DFT results

1. tetragonal ordered CuGa0.5Al0.5Te2 in I-4, (101)-oriented surface, Cu-terminated, with Te, Cu, Te and Ga beneath and, on the other side, Te-terminated, with Al beneath: r2SCAN+rVV10 mean surface energy 0.59 J/m², mean tensile surface stress averaged over directions 0.1 N/m
2. MgAl7 in Fm-3m, (111) surface, ending in 4 Al over MgAl3 and, on the other side, ending in MgAl3 over 4 Al: r2SCAN mean surface energy 0.88 J/m², mean tensile surface stress averaged over directions 1.5 N/m
3. rhombohedral Sr3NiPtO6 in R-3c, (10-11)-oriented surface, O-terminated, with SrNi beneath and, on the other side, Sr-terminated, with O beneath: r2SCAN+U mean surface energy 1.32 J/m², filled surface states above valence top 0.40 eV, empty surface states below conduction bottom 1.53 eV, mean tensile surface stress averaged over directions 0.7 N/m
4. tetragonal BaNiSn2Ge in I4mm, (112)-oriented surface, Ni-terminated, with BaSn2 beneath and, on the other side, Ge-terminated, with BaSn2 beneath: r2SCAN mean surface energy 0.67 J/m², mean tensile surface stress averaged over directions 0.7 N/m
5. Ba4IrO6 in R-3c, (10-11) surface, ending in O over 2 Ba and, on the other side, ending in Ba over 2 O: r2SCAN mean surface energy 0.93 J/m², mean tensile surface stress averaged over directions 0.6 N/m
6. tetragonal Ti5Si3 in I4/mcm, (101)-oriented surface, Ti-terminated, with Si beneath and, on the other side, Si-terminated, with Ti beneath: r2SCAN mean surface energy 2.31 J/m², mean tensile surface stress averaged over directions 0.9 N/m
7. hexagonal LiGaGe in P63mc, (0001)-oriented surface, Ga-terminated, with Ge beneath and, on the other side, Li-terminated, with Ge beneath: r2SCAN mean surface energy 0.74 J/m², mean tensile surface stress averaged over directions 0.6 N/m
8. Heusler Co2MnSi, (100)-oriented surface, MnSi-terminated, with 2 Co beneath and, on the other side, terminated by 2 Co, with MnSi beneath: r2SCAN mean surface energy 2.63 J/m², mean tensile surface stress averaged over directions 3.1 N/m
9. rhombohedral Sm2Co5Ga2 in R-3m, (10-11)-oriented surface, Sm-terminated, with Co beneath and, on the other side, Co-terminated, with Sm beneath: r2SCAN mean surface energy 1.54 J/m², mean tensile surface stress averaged over directions 1.2 N/m
10. cubic LiCu2Si in Fm-3m, (100)-oriented surface, terminated by 2 Cu, with LiSi beneath and, on the other side, LiSi-terminated, with 2 Cu beneath: r2SCAN mean surface energy 1.45 J/m², mean tensile surface stress averaged over directions 1.5 N/m
11. orthorhombic La7GdO12 in I212121, (011)-oriented surface, Gd-terminated, with 3 O beneath and, on the other side, LaO2-terminated, with O, 2 La, O, LaO2 and La4O6 beneath: r2SCAN mean surface energy 0.96 J/m², filled surface states above valence top 0.34 eV, empty surface states below conduction bottom 0.43 eV, mean tensile surface stress averaged over directions 0.1 N/m
12. hexagonal MoSi2, (10-10)-oriented surface, Mo-terminated, with 2 Si beneath and, on the other side, terminated by 2 Si, with Si beneath: r2SCAN mean surface energy 2.43 J/m², mean tensile surface stress averaged over directions 2.8 N/m